First-principles data

Calculations on rhombohedral ordered AlP0.5As0.5 (R3m) (+1% uniaxial strain along [0001], other dimensions held) with GGA-PBEsol (remark: without LO-TO splitting) yield a highest optical phonon frequency at Γ of 409 cm⁻¹.

Calculations on orthorhombic GeSi11 (Pmm2) with PET-OMAD-S (machine-learned potential) (remark: without LO-TO splitting) yield a highest optical phonon frequency at Γ of 501 cm⁻¹.

With WC, we obtain for a 2D sheet of Mg2PBr (remark: without LO-TO splitting) a highest optical phonon frequency at Γ of 419 cm⁻¹.

Calculations on tetragonal LaZnPO (P4/nmm) (+1% biaxial strain in the (100) plane) with GGA-PBE (remark: without LO-TO splitting) yield a highest optical phonon frequency at Γ of 432 cm⁻¹.

Calculations on trigonal ordered HgSe0.75Te0.25 (P3m1) with GGA-PBEsol (remark: without LO-TO splitting) yield a highest optical phonon frequency at Γ of 172 cm⁻¹.

With GGA-PBE, we obtain for tetragonal TaCo2Al (P4/mmm) (remark: without LO-TO splitting) a highest optical phonon frequency at Γ of 335 cm⁻¹.

Calculations on tetragonal ordered Mg0.5Zn0.5O (P-4m2) (+3.6% shear strain between [110] and [001]) with PET-OMat-S (machine-learned potential) (remark: without LO-TO splitting) yield a highest optical phonon frequency at Γ of 592 cm⁻¹.

With SevenNet-l3i5 (machine-learned potential), we obtain for trigonal LuScO3 (P3m1) (remark: without LO-TO splitting) a highest optical phonon frequency at Γ of 528 cm⁻¹.